Calculated properties

r2SCAN+rVV10 predicts that a free-standing (100) film of 8 cation layers cut from tetragonal (P42/nmc) HfO2 (indexed on a 3.6 × 3.6 × 5.2 Å cell, with 3 × (O replaced by NH) on each face per 37 Å² cell) (remark: not checked against measurements; it may have no barrier to the lower form; sensitive to the arrangement of H; only metastable; the k-mesh can miss a band edge) has a χ (bulk CBM, two-surface average) of 0.27 eV.

harmonic transition-state theory on r2SCAN+rVV10//rev-vdW-DF2 predicts that the elementary step HCOOH* → HCO* + OH* on Mo(110) at an F precoverage of 10.7 nm⁻² (A = 1.12 nm²) (remark: the same calculation in rev-vdW-DF2 missed its lab check on clean surfaces' barriers; the layer has a lower arrangement that the search missed; the barrier may be too high, as the path starts above the reactants' lowest state; the layer rearranges into a higher form than its reference, and a lower one may exist; any barrier to entering the layer is left out) has a base-10 logarithm of the reaction probability per incident gas molecule at 300 °C, if not blocked by the layer of 0.0.

GGA-PBEsol predicts that a (001) rs-MgO/rs-BeO SL (alternating layers 4 and 2 cation planes thick, mechanically free) (remark: not checked against measurements; the rock-salt cell is probably only metastable) has an energy with respect to 0.667 rock-salt MgO + 0.333 wurtzite BeO of 244.5 meV per formula unit.

CCSD(T)//ωB97X-D3(BJ) gives I⁻ production by DEA to gas-phase ZrI₂ with ZrI as the neutral fragment (remark: not checked against measurements; a ground state's spin is unsure) a 0 K thermochemical limit for the reaction of 1.02 eV.

PBE0-D3(BJ)/SMD//B3LYP-D4 with no outer waters predicts that the reaction of [Sn(NH₃)₄]²⁺ with NH₃ in water to give [Sn(NH₃)₅]²⁺ (remark: the same calculation in ωB97M-V/SMD missed its lab check; the method's mean absolute error on like measurements is 8.8 log units) has a log K for binding at 25 °C of -1.9.

ωB97M-V/SMD//B3LYP-D4 predicts that joint attack of aqueous HF and H₃O⁺ on cluster-modeled low-k organosilicate (Si(CH₃)(OH)₂-OSiH₃) with Si-O bond rupture (associative mechanism, 3 additional explicit waters, preformed etchant complex at 1 mol/L) (remark: this method missed its lab check; in ωB97M-V/SMD it lies below a neighboring minimum, so is no barrier from that side) has a ΔG‡ for Si-O cleavage with H transfer via TS3 measured from the separated reactants at 25 °C of 38.1 kJ mol⁻¹.

optB88-vdW//rev-vdW-DF2 gives the reaction cyclo[C(C)CCHCHCH]* → cyclo[CCCHCHCH]* + C* on Al/Ni-terminated NiAl(110) (remark: the same calculation in rev-vdW-DF2 missed its lab check) an intrinsic activation energy of the surface step, from the adsorbed reactant of 0.91 eV.

a mean-field microkinetic model on RPBE//rev-vdW-DF2 (worse than guessing on published processes) predicts that thermal ALD of PtSi on Si-terminated PtSi(011) (axes b < a < c) from PtCl2(CO)2, then SiH4, then H2 (doses: 10 Pa for 2 s then 100 Pa for 10 s then 100 Pa for 10 s, with 5 s purges) (remark: this model missed its lab check; growth from the precursor alone may be false; the model has no sink for the precursor's carbon, so any that stays limits growth; some by-products' volatility is assumed; saturation is unsure, as dense layers rebuild the surface; no growth of PtSi, with solid C favoured; that may be false, as this functional puts deposition too far uphill) has a net areal density of Pt atoms added per cycle at 200 °C of 0.00 atoms/nm² and a net areal density of Si atoms added per cycle at 200 °C of 0.00 atoms/nm².

transition-state theory on rev-vdW-DF2//r2SCAN+rVV10 predicts that the reaction benzaldehyde → C7H6O* (in which the surface's O-Si bond parts) on amorphous SiO2 with 4.1 OH per nm² (1.45 nm² cell, gas at 10 Pa) (remark: this method missed its lab check on sticking probabilities; one patch of a glass that a learned potential made; the slab has a lower form) has a log10 of the net rate per site in s⁻¹ at 150 °C, ignoring competing reactions of -12.0, a log10 of the net rate per site in s⁻¹ at 250 °C, ignoring competing reactions of -10.0, a log10 of the net rate per site in s⁻¹ at 350 °C, ignoring competing reactions of -8.7 and a log10 of the net rate per site in s⁻¹ at 450 °C, ignoring competing reactions of -8.1.

RPBE on r2SCAN geometries gives vacancy-mediated lithium diffusion in titanium mononitride (Fm-3m, No. 225) (at a Ti lattice site with a paired Ti vacancy, rich limits bounded by the pure elements or by spontaneously forming vacancies, no competing compounds included) (remark: the same calculation in r2SCAN missed its lab check; diffusion in real samples may be far faster) a Ti-rich activation energy for diffusion via equilibrium vacancies of 4.86 eV and a N-rich activation energy for diffusion via equilibrium vacancies of 3.09 eV.

rev-vdW-DF2//r2SCAN+rVV10 predicts that the reaction [C6H5S]* + Ru(EtCp)2 → EtCp* + [C6H5S]Ru(EtCp) (Ru(EtCp)2 = bis(ethylcyclopentadienyl)ruthenium) at a full inhibitor layer of benzenethiol (bound by PhSH → C6H5S* + ½ H2; 5.4 per nm²), less one molecule per cell, on clean Cu(111) (supercell area of 1.48 nm²) (remark: not checked against measurements; a higher saddle may lie on the way; an inhibitor lifts off the surface, over an unknown barrier; from a constrained structure, not a true saddle) has a transition-state energy relative to the separated reactants of 2.89 eV and an activation energy Ea referenced to the adsorbed state of 3.41 eV.

B2GP-PLYP-D3(BJ)//ωB97X-D3(BJ) predicts that the ZnCl⁻ + NH₂ channel of dissociative attachment to ZnCl(NH₂) in the gas phase (remark: not checked against measurements) has a 0 K thermochemical limit for the reaction of 1.36 eV.